DFT results

Y<sub>3</sub>Ni<sub>7</sub>B<sub>2</sub> [P6<sub>3</sub>/mmc] by DFT-r2SCAN -> states at the Fermi level 0.49 per eV per atom
CdZnTe<sub>2</sub> [R3m] by GW (G0W0 from r2SCAN) -> theoretical band gap 1.94 eV
Sr<sub>2</sub>PbUS<sub>6</sub> [R3] by r2SCAN+rVV10 -> hole mass (in the ab plane) 1.2 m_e, hole mass (along c) 0.81 m_e
LaGdO<sub>2</sub>Te [I4mm] by DFT-r2SCAN -> electrons per atom (filled shells, La 5d) 1.4, band centre from the valence band top (filled shells, La 5d) -3.57 eV, electrons per atom (filled shells, La 4f) 0.2, band centre from the valence band top (filled shells, La 4f) -2.76 eV, electrons per atom (filled shells, Gd 5d) 1.4, band centre from the valence band top (filled shells, Gd 5d) -3.58 eV
WCr<sub>4</sub>Al [F-43m] by DFT-r2SCAN -> volume 12.7 Å³/atom
C<sub>28</sub>H<sub>28</sub>CoN<sub>2</sub>O<sub>12</sub> [P-1] by r2SCAN+rVV10 -> shear modulus 12.0 GPa, Young's modulus 30.9 GPa, Poisson ratio 0.29, density 1.77 g/cm³, hydrostatic bulk modulus 20.8 GPa, universal anisotropy index 3.5
Sc<sub>2</sub>HfNbN<sub>4</sub> [P2/m] by DFT-r2SCAN -> theoretical band gap with spin-orbit coupling 0.00 eV
CaLaMg<sub>17</sub> [R3m] by DFT-r2SCAN -> quadrupole coupling size (La) 2.90 MHz, highest NQR line (La) 0.621 MHz